chalcopyrite CuBS2, temperature: 300
functional: Boltzmann equation in PET-MAD, on a structure that the potential relaxed and DFT didn't
MLIP-BTE fraction of phonon thermal conductivity arising from intermode tunneling at 300 K: 2.45 %
MLIP-BTE ratio of four-phonon to total scattering for heat-conducting modes at T = 300 K: 11.0 %
phonon mean free path at which the normalized cumulative κ_L reaches 0.5 (BTE with an MLFF, T = 300 K): 163.3 nm
a-axis lattice thermal conductivity at 300 K (BTE, machine-learned potential): 9.74 W/m·K
MLIP-based phonon thermal conductivity in the b direction at 300 K from Boltzmann transport theory: 9.74 W/m·K
c-axis lattice thermal conductivity at 300 K from the Boltzmann transport equation with a machine-learned potential: 11.47 W/m·K